orthorhombic SnGe2O6 [No. 21]; SCAN; conduction-band effective mass 0.38 m_0